Crystal & Symmetry & Case & Functional & Remark & Result \\
\hline
monoclinic Ga$_{2}$O$_{3}$ & - & beryllium–sulfur defect pair (Be$_{\mathrm{Ga}}$–S$_{\mathrm{O}}$), charge +3, on the O site with 4 Ga at 1.87 to 2.07 Å and the Ga site with 6 O at 1.94 to 2.07 Å & DFT-r2SCAN & such values missed their lab check & initial-state O 1s binding-energy shift from the perfect crystal (mean over 2 atoms 2.1 Å from the defect's centre, the lower in value of 2 sorts there) 1.31 eV; initial-state O 1s binding-energy shift from the perfect crystal (mean over 2 atoms 2.1 Å from the defect's centre, the higher in value of 2 sorts there) 2.86 eV; initial-state O 1s binding-energy shift from the perfect crystal (one atom 2.6 Å from the defect's centre) 0.99 eV; initial-state O 1s binding-energy shift from the perfect crystal (one atom 3.0 Å from the defect's centre) 1.48 eV; initial-state O 1s binding-energy shift from the perfect crystal (one atom 3.6 Å from the defect's centre) 0.85 eV; initial-state O 1s binding-energy shift from the perfect crystal (one atom 3.8 Å from the defect's centre) 1.02 eV \\
ordered Hf$_{0.5}$Zr$_{0.5}$O$_{2}$ & Pc, No. 7 & lanthanum–magnesium defect pair (La$_{\mathrm{Hf}}$–Mg$_{\mathrm{Hf}}$), polar orthorhombic phase, Hf and Zr in alternate (001) planes, charge -1 & DFT-r2SCAN & such values missed their lab check & initial-state O 1s binding-energy shift from the perfect crystal (one atom 2.9 Å from the defect's centre) 2.42 eV; initial-state O 1s binding-energy shift from the perfect crystal (one atom 3.2 Å from the defect's centre) -0.41 eV; initial-state O 1s binding-energy shift from the perfect crystal (one atom 3.3 Å from the defect's centre) -0.26 eV; initial-state O 1s binding-energy shift from the perfect crystal (one atom 3.7 Å from the defect's centre) -0.04 eV; initial-state O 1s binding-energy shift from the perfect crystal (mean over 2 atoms 3.8 Å from the defect's centre) -0.43 eV; initial-state O 1s binding-energy shift from the perfect crystal (one atom 4.0 Å from the defect's centre) -0.26 eV \\
monoclinic ZrO2 & P21/c & Ca on Zr's site next to Hf on Zr's site, charge -2 & DFT-r2SCAN & such values missed their lab check & initial-state O 1s binding-energy shift from the perfect crystal (one atom 3.0 Å from the defect's centre, the lower in value of 2 sorts there) -0.70 eV; initial-state O 1s binding-energy shift from the perfect crystal (one atom 3.0 Å from the defect's centre, the higher in value of 2 sorts there) -0.35 eV; initial-state O 1s binding-energy shift from the perfect crystal (one atom 3.4 Å from the defect's centre) -0.88 eV; initial-state O 1s binding-energy shift from the perfect crystal (one atom 3.9 Å from the defect's centre) -0.35 eV; initial-state O 1s binding-energy shift from the perfect crystal (one atom 4.0 Å from the defect's centre) -0.26 eV; initial-state O 1s binding-energy shift from the perfect crystal (mean over 2 atoms 4.1 Å from the defect's centre) -0.72 eV \\
monoclinic HfO2 & P21/c & La on Hf's site next to S on O's site, charge -1, on the O site with 3 Hf at 2.04 to 2.14 Å & DFT-r2SCAN & such values missed their lab check & initial-state O 1s binding-energy shift from the perfect crystal (one atom 3.8 Å from the defect's centre) -0.15 eV; initial-state O 1s binding-energy shift from the perfect crystal (one atom 3.9 Å from the defect's centre) -0.42 eV \\
rhombohedral LaAlO$_{3}$ & R$\bar{3}$c, No. 167 & nitrogen–vacancy defect pair (N$_{\mathrm{O}}$–v$_{\mathrm{O}}$), charge -1 & DFT-r2SCAN & such values missed their lab check & initial-state O 1s binding-energy shift from the perfect crystal (mean over 2 atoms 2.4 Å from the defect's centre) -0.05 eV; initial-state O 1s binding-energy shift from the perfect crystal (one atom 2.9 Å from the defect's centre) -0.21 eV; initial-state O 1s binding-energy shift from the perfect crystal (one atom 3.0 Å from the defect's centre) -0.06 eV; initial-state O 1s binding-energy shift from the perfect crystal (one atom 3.1 Å from the defect's centre) 0.08 eV; initial-state O 1s binding-energy shift from the perfect crystal (one atom 3.6 Å from the defect's centre, the lower in value of 2 sorts there) 0.00 eV; initial-state O 1s binding-energy shift from the perfect crystal (one atom 3.6 Å from the defect's centre, the higher in value of 2 sorts there) 0.06 eV \\
hexagonal La$_{2}$O$_{3}$ & - & yttrium–oxygen defect pair (Y$_{\mathrm{La}}$–O$_{\mathrm{i}}$), charge -2, on the O site with 4 La at 2.37 to 2.45 Å & DFT-r2SCAN & such values missed their lab check & initial-state O 1s binding-energy shift from the perfect crystal (one atom 1.1 Å from the defect's centre) -0.66 eV; initial-state O 1s binding-energy shift from the perfect crystal (one atom 1.9 Å from the defect's centre) -0.60 eV; initial-state O 1s binding-energy shift from the perfect crystal (one atom 3.1 Å from the defect's centre) -0.10 eV; initial-state O 1s binding-energy shift from the perfect crystal (one atom 3.3 Å from the defect's centre) -0.49 eV; initial-state O 1s binding-energy shift from the perfect crystal (one atom 3.4 Å from the defect's centre) -0.40 eV; initial-state O 1s binding-energy shift from the perfect crystal (one atom 4.4 Å from the defect's centre, the lower in value of 2 sorts there) -0.46 eV \\
zircon-type ZrSiO$_{4}$ & - & lanthanum–vacancy defect pair (La$_{\mathrm{Zr}}$–v$_{\mathrm{O}}$), charge -1 & DFT-r2SCAN & such values missed their lab check & initial-state O 1s binding-energy shift from the perfect crystal (mean over 3 atoms 3.4 Å from the defect's centre) -0.42 eV \\
hafnon (HfSiO$_{4}$) & - & fluorine–silicon defect pair (F$_{\mathrm{O}}$–Si$_{\mathrm{Hf}}$), charge -1 & DFT-r2SCAN & such values missed their lab check & initial-state O 1s binding-energy shift from the perfect crystal (one atom 2.4 Å from the defect's centre, the lower in value of 2 sorts there) -0.93 eV; initial-state O 1s binding-energy shift from the perfect crystal (one atom 2.4 Å from the defect's centre, the higher in value of 2 sorts there) -0.22 eV; initial-state O 1s binding-energy shift from the perfect crystal (one atom 2.5 Å from the defect's centre) -1.01 eV; initial-state O 1s binding-energy shift from the perfect crystal (one atom 2.6 Å from the defect's centre, the lower in value of 2 sorts there) -1.46 eV; initial-state O 1s binding-energy shift from the perfect crystal (one atom 2.6 Å from the defect's centre, the higher in value of 2 sorts there) -1.30 eV; initial-state O 1s binding-energy shift from the perfect crystal (one atom 3.0 Å from the defect's centre) -0.02 eV \\
alpha-Al$_{2}$O$_{3}$ & R$\bar{3}$c, No. 167 & carbon–lanthanum defect pair (C$_{\mathrm{Al}}$–La$_{\mathrm{Al}}$), charge -1 & DFT-r2SCAN & such values missed their lab check & initial-state O 1s binding-energy shift from the perfect crystal (one atom 1.1 Å from the defect's centre) 0.98 eV; initial-state O 1s binding-energy shift from the perfect crystal (one atom 2.3 Å from the defect's centre, the lower in value of 2 sorts there) -1.72 eV; initial-state O 1s binding-energy shift from the perfect crystal (one atom 2.3 Å from the defect's centre, the higher in value of 2 sorts there) -1.15 eV; initial-state O 1s binding-energy shift from the perfect crystal (one atom 2.6 Å from the defect's centre) -0.79 eV; initial-state O 1s binding-energy shift from the perfect crystal (one atom 2.7 Å from the defect's centre) 1.56 eV; initial-state O 1s binding-energy shift from the perfect crystal (one atom 2.8 Å from the defect's centre, the lower in value of 2 sorts there) -0.99 eV \\
α-quartz GeO2 & P3121 & P on Ge's site next to a vacancy of Ge, charge -3 & DFT-r2SCAN & such values missed their lab check & initial-state O 1s binding-energy shift from the perfect crystal (one atom 1.9 Å from the defect's centre) -3.38 eV; initial-state O 1s binding-energy shift from the perfect crystal (one atom 2.2 Å from the defect's centre) -2.80 eV; initial-state O 1s binding-energy shift from the perfect crystal (one atom 2.9 Å from the defect's centre) -2.58 eV; initial-state O 1s binding-energy shift from the perfect crystal (one atom 3.1 Å from the defect's centre) -2.57 eV; initial-state Ge 2p binding-energy shift from the perfect crystal (one atom 3.2 Å from the defect's centre) -2.04 eV; initial-state Ge 2p binding-energy shift from the perfect crystal (one atom 3.4 Å from the defect's centre) -1.64 eV \\
ceria (CeO$_{2}$) & - & missing oxygen atom (v$_{\mathrm{O}}$), charge +2 & DFT-r2SCAN & such values missed their lab check & initial-state O 1s binding-energy shift from the perfect crystal (mean over 6 atoms 2.5 Å from the defect's centre) 0.27 eV; initial-state O 1s binding-energy shift from the perfect crystal (mean over 6 atoms 3.9 Å from the defect's centre) 0.23 eV \\
α-quartz SiO$_{2}$ & P3$_{2}$21, No. 154 & hafnium–sodium defect pair (Hf$_{\mathrm{Si}}$–Na$_{\mathrm{i}}$), charge +1 & DFT-r2SCAN & such values missed their lab check & initial-state O 1s binding-energy shift from the perfect crystal (one atom 3.0 Å from the defect's centre) 1.15 eV; initial-state Si 2p binding-energy shift from the perfect crystal (one atom 3.1 Å from the defect's centre) 1.09 eV; initial-state Si 2p binding-energy shift from the perfect crystal (one atom 3.3 Å from the defect's centre) 1.10 eV; initial-state O 1s binding-energy shift from the perfect crystal (one atom 3.3 Å from the defect's centre) 1.29 eV; initial-state O 1s binding-energy shift from the perfect crystal (one atom 3.6 Å from the defect's centre) 0.35 eV; initial-state O 1s binding-energy shift from the perfect crystal (one atom 4.0 Å from the defect's centre) 1.22 eV \\